{"compound": "Be-doped rock-salt CaO (4 Be replacing Ca in 16 formula units)", "system": "single SQS cell clamped at its stress-free shape and volume, P1 space group, pseudocubic setting with a ≤ b ≤ c, one domain, T = 0 K", "method": "r²SCAN+rVV10 with PBEsol's Born charges and ε∞", "remark": "this method missed its lab check", "average static dielectric constant": 10.8, "εa(0)": 10.0, "static permittivity εb": 11.2, "total (ionic + electronic) dielectric constant in the c direction": 11.2}
{"compound": "alpha-quartz silicon dioxide", "space_group": "P3_221", "system": "Te_{O} defect, charge +1, spin 1/2, about C1 symmetry, nucleus: O with 2 Si at 1.61 to 1.62 Å, 2.97 Å from the atom with the most spin", "method": "DD-PBE0 on HSE06 geometries", "isotropic ¹⁷O hyperfine constant A_iso [MHz]": -6.12, "¹⁷O anisotropic HFCC A_aniso (A∥ = A_iso + 2A_aniso) [MHz]": -1.86, "e²qQ/h for ¹⁷O [MHz]": -5.65, "spin density integrated over the atom's Voronoi cell [electrons]": 0.014}
{"compound": "Al(C2H5)3_ad on the Al3Sc(111) facet terminated by both Al and Sc and already bearing Br adatoms at an areal density of 6.9 nm⁻²", "system": "slab area 1.16 × 10⁻¹⁴ cm² per cell", "method": "optB88-vdW//rev-vdW-DF2", "remark": "the same calculation in rev-vdW-DF2 missed its lab check on clean surfaces", "adsorption energy E_ads (negative = bound) [eV]": -0.82}
{"compound": "amorphous Ga-Zn-O with Ga:Zn = 1:1", "system": "O atom (bonded to 1 Ga and 2 Zn; 3.82 Å from the defect) at interstitial H (charge -1; as a hydroxyl; nearest metals Ga at 2.5 Å, Zn at 2.6 Å, Zn at 2.7 Å, Ga at 2.7 Å and Ga at 3.6 Å)", "method": "HSE06 on r²SCAN geometries", "remark": "such values missed their lab check; a learned potential made the glass; metals trap two of the electrons; includes a lasting rearrangement of the glass; the sign means little, as η is near 1", "¹⁷O quadrupole coupling C_Q (eQV_zz/h) [MHz]": 3.85}
{"compound": "B-niobia", "system": "Co_{i} defect", "method": "r²SCAN with HSE06 band edges", "remark": "a lower state may be missing; such peaks were too low in GaN", "peak emission energy Eem for electron capture at charge +4 (if radiative) [eV]": 2.26}
{"compound": "gallium(III) nitride", "system": "Cd_{Ga}–Cd_{Ga} pair, charge -1, spin 1/2, about Cs symmetry, nucleus: Ga with 4 N at 1.89 to 1.95 Å, 1.89 Å from the atom with the most spin, mean of 2 alike", "method": "PBEsol on HSE06 geometries", "remark": "the isotropic part lacks core polarization", "A_iso(⁶⁹Ga) [MHz]": -52.5, "b(⁶⁹Ga) (axial hf term, A∥ = a + 2b) [MHz]": -1.69}
{"compound": "am-HfO2 with a surface OH concentration of 6.7 per nm²", "system": "N atom (bonded to 2 C and Hf) of intact adsorbed HfCp(NMe2)3, surface coverage 0.84 nm⁻²", "method": "HSE06 ΔSCF on r²SCAN+rVV10 geometries", "remark": "not checked against measurements; one small patch, and a learned potential made the glass; at best metastable, as a reacted form is lower; a bond of the surface opens", "nitrogen 1s core-electron binding-energy shift relative to N bonded to 2 C and Hf in gaseous HfCp(NMe2)3, averaged over 3 such atoms [eV]": -0.62}
{"compound": "Ni(CH2CHCH2)2 on the Al-precovered (12.8 atoms nm⁻²), Al/Ni-terminated NiAl(110) surface", "system": "slab area 0.94 × 10⁻¹⁴ cm² per cell", "method": "optB88-vdW//rev-vdW-DF2", "remark": "the same calculation in rev-vdW-DF2 missed its lab check on clean surfaces; the surface itself rearranges", "adsorption energy E_ads (negative = bound) [eV]": -2.09}
{"compound": "Ir(111)-(2×2)-O (θ = 1/4, fcc sites)", "system": "Ir atom (bonded to 9 C) of intact adsorbed (1,5-cyclooctadiene)(ethylcyclopentadienyl)iridium, surface coverage 0.98 nm⁻²", "method": "RPBE ΔSCF on r²SCAN+rVV10 geometries", "remark": "its lab check passed, but had no case like this; less sure for a transition metal in a compound", "Ir 4f7/2 binding energy (referenced to the Fermi level, calibrated to one measured line) [eV]": 61.60, "XPS chemical shift of Ir 4f7/2 from the substrate component [eV]": 0.79}
{"compound": "niobium mononitride", "space_group": "P-6m2", "system": "Ti_{Nb} defect", "method": "r2SCAN", "remark": "not checked against measurements", "defect formation energy of dissolved Ti, chemical potentials fixed by bulk Ti and bulk Nb [eV]": -0.55}
{"compound": "step Ru(acac)2(CO)2* → Ru(CH3C(O)CHC(CH2)O)(acac)(CO)2* + H* on an Ru(10-15) slab carrying 5.9 preadsorbed CO per nm²", "system": "1.69 nm² cell, acac: acetylacetonate", "method": "harmonic transition-state theory on r²SCAN+rVV10//rev-vdW-DF2", "remark": "the same calculation in rev-vdW-DF2 missed its lab check on clean surfaces' barriers; may be too fast, as any rise to the separated fragments isn't counted", "log10(k1/s⁻¹), forward step, T = 200 °C": 6.4, "log10(k1/s⁻¹), forward step, T = 300 °C": 7.4, "log10(k1/s⁻¹), forward step, T = 400 °C": 8.1}
{"compound": "F-43m CdTe host with aluminum incorporated at 3.12% of the cadmium lattice positions (4.5×10²⁰ cm⁻³)", "system": "non-SOC calculation, ordered array of charge-neutral dopants, undoped r2SCAN+rVV10 cell parameters", "method": "LAK on r²SCAN geometries", "remark": "not checked against measurements; the sampled k-points may miss some valleys", "electron Fermi energy (EF − Ec) with the donors replaced by host atoms and their electrons compensated by jellium [eV]": 0.967}
{"compound": "α-aluminium oxide", "system": "O_{i}–La_{Al} pair, charge +2, spin 1, about C1 symmetry, nucleus: La with 11 O at 2.11 to 3.06 Å, part of the defect, 4.18 Å from the atom with the most spin", "method": "HSE06", "spin density integrated over the atom's Voronoi cell [electrons]": 0.021, "site-projected net spin of s character (PAW sphere) [electrons]": 0.002, "PAW-sphere p spin population of the atom [electrons]": 0.013, "d-projected spin magnetization within the atom's PAW sphere [electrons]": 0.006, "f-projected spin magnetization within the atom's PAW sphere [electrons]": 0.002}
{"compound": "reaction Ni(iPr-amd)* + H* → Ni* + HiPr-amd* on Ni/Si-terminated NiSi(010) (axes b < a < c)", "system": "HiPr-amd: N,N'-diisopropylacetamidine, iPr-amd: N,N'-diisopropylacetamidinate", "method": "RPBE//rev-vdW-DF2", "remark": "may include a sideways shift of the top layer, which this method favours", "activation barrier with respect to the separately adsorbed reactants [eV]": 1.29}
{"compound": "protolytic elimination of HCl from SiH2Cl2 + CH3SH to form SiH2ClSCH3 in the gas phase", "method": "CCSD(T)//ωB97X-D3(BJ)", "remark": "the same calculation in ωB97M-V missed its lab check on activation energies; part of the path wasn't followed, so the barrier may be higher", "enthalpy barrier at 298 K with respect to the free reactants on the singlet potential energy surface [kJ/mol]": 104.4}
{"compound": "amorphous In-Ga-Zn oxide (In:Ga:Zn = 4:1:1)", "system": "O atom (neighbours In at 2.10 Å (which has 6 O), In at 2.13 Å (6 O), In at 2.18 Å (5 O), In at 2.39 Å (4 O); 3.07 Å from the defect) at an O vacancy (charge 0; the missing O was bonded to 4 In; nearest metals In at 1.9 Å, In at 2.2 Å, In at 2.3 Å, In at 2.7 Å and In at 3.9 Å)", "method": "r2SCAN", "remark": "not checked against measurements; a learned potential made the glass; with the core hole its sign may differ", "initial-state oxygen 1s core-electron binding energy minus its mean value in the film without defects [eV]": -0.18, "O 1s binding energy shift without final-state effects, relative to the same atom in the absence of the defect [eV]": -0.28}